r²SCAN+rVV10 gives monoclinic In2SbSe5 [No. 13] a calculated band gap of 0.00 eV.